Simulation summary

reduced-density amorphous InGaZnO4 (ρ = 4.75 g cm⁻³), O atom (bonded to 2 In and 2 Ga; 3.10 Å from the defect) at an O vacancy holding one H (charge -1; as H on metal; the missing O was bonded to 3 In; nearest metals In at 1.6 Å, In at 1.9 Å, In at 2.1 Å, Zn at 3.0 Å and Zn at 3.3 Å)
functional: r²SCAN
remark: not checked against measurements; a learned potential made the glass; it may ionize in a larger cell; metals trap two of the electrons, and in HSE06 such forms are almost never as stable as charge +1; without the cell's charged background, about 0.2 eV higher per unit of positive charge; with the core hole its sign may differ
O 1s binding energy shift without final-state effects, relative to the O average in the defect-free film: -0.23 eV
initial-state ΔBE(O 1s) vs. the same atom without the defect: 0.14 eV